{"formula": "YAg2Al", "sg": "Fm-3m", "xc": "DFT-r2SCAN", "remark": "doubtful: the k-mesh, or the interpolation on it, may be too coarse", "electronic DOS in a window of about ±0.4 eV centered on the Fermi energy [states/eV per atom]": 0.439}
{"formula": "β-NbPt3", "case": "Pt-site Al (site 3 of 4), 1 in 24", "xc": "DFT-PBEsol", "electronic DOS in a window of about ±0.4 eV centered on the Fermi energy [states/eV per atom]": 0.511}
{"formula": "Ti3Cu4", "sg": "I4/mmm", "case": "W substituting for Ti (10-fold site), 1 in 15", "xc": "DFT-HSE06", "electronic DOS in a window of about ±0.4 eV centered on the Fermi energy [states/eV per atom]": 0.306, "degree of spin polarisation around EF [%]": -5.20, "largest atomic spin magnetic moment [Bohr magnetons]": 0.453}
{"formula": "Sc2FeZnC", "sg": "C2/m", "xc": "GAM", "electronic DOS in a window of about ±0.4 eV centered on the Fermi energy [states/eV per atom]": 0.448}